Computed values

1. amorphous oxide with a metal composition of In:Ga:Zn = 1:4:1, O atom (bonded to 2 In and 1 Ga at 1.86 to 2.23 Å), defect-free, quenched sample 4: LAK on r²SCAN geometries (remark: such values missed their lab check; a learned potential made the glass) NQCC C_Q for ¹⁷O 4.43 MHz
2. amorphous GaZnO_x (Ga/Zn = 5/1), O atom (bonded to 3 Ga; 3.56 Å from the defect) at interstitial H (charge +1; as a hydroxyl; nearest metals Ga at 2.5 Å, Ga at 2.5 Å, Ga at 2.8 Å, Zn at 3.1 Å and Zn at 3.3 Å): HSE06 on r²SCAN geometries (remark: such values missed their lab check; a learned potential made the glass) NQCC C_Q for ¹⁷O 6.43 MHz
3. amorphous In-Zn oxide (In:Zn = 1:2), O atom (bonded to 2 In and 2 Zn; 3.82 Å from the defect) at interstitial H (charge -1; as a hydroxyl; nearest metals Zn at 2.4 Å, Zn at 2.4 Å, Zn at 2.4 Å, Zn at 2.4 Å and In at 2.5 Å): DFT (r2SCAN) (remark: such values missed their lab check; a learned potential made the glass; it may ionize in a larger cell; metals trap two of the electrons, and in HSE06 such forms are almost never as stable as charge +1) NQCC C_Q for ¹⁷O -2.19 MHz, EFG asymmetry parameter η 0.72
4. amorphous InGaO_x (In/Ga = 1/5), O atom (bonded to 1 In and 2 Ga at 1.82 to 2.21 Å) (the 3rd highest in coupling of 3 such), defect-free, quenched sample 6: r²SCAN with semicore states (remark: such values missed their lab check; a learned potential made the glass) NQCC C_Q for ¹⁷O 4.29 MHz
5. amorphous GaZnO_x (Ga/Zn = 2/1), O atom (bonded to 2 Ga and 1 Zn; 3.47 Å from the defect) at an O vacancy (charge +2; the missing O was bonded to 2 Ga and 1 Zn; nearest metals Zn at 2.6 Å, Zn at 3.0 Å, Ga at 3.1 Å, Ga at 3.2 Å and Ga at 3.6 Å): DFT (r2SCAN) (remark: such values missed their lab check; a learned potential made the glass) NQCC C_Q for ¹⁷O 5.31 MHz, EFG asymmetry parameter η 0.49
6. amorphous oxide with a metal composition of In:Ga:Zn = 2:3:1, O atom (bonded to 2 In and 1 Ga at 1.81 to 2.18 Å), defect-free, quenched sample 4: r²SCAN with semicore states (remark: such values missed their lab check; a learned potential made the glass) NQCC C_Q for ¹⁷O 5.20 MHz
7. amorphous oxide with a metal composition of In:Ga:Zn = 3:2:1, O atom (bonded to 3 Ga at 1.87 to 1.90 Å), defect-free, quenched sample 7: r²SCAN with semicore states (remark: such values missed their lab check; a learned potential made the glass) NQCC C_Q for ¹⁷O 4.63 MHz
8. amorphous InGaZnO4 of low density (4.75 g/cm³), O atom (bonded to 2 In and 1 Zn; 2.88 Å from the defect) at an O vacancy holding one H (charge +1; as H on metal; the missing O was bonded to 2 In and 1 Ga; nearest metals Ga at 1.7 Å, In at 2.2 Å, In at 2.3 Å, Ga at 3.0 Å and Zn at 3.1 Å): LAK on r²SCAN geometries (remark: such values missed their lab check; a learned potential made the glass) NQCC C_Q for ¹⁷O 4.77 MHz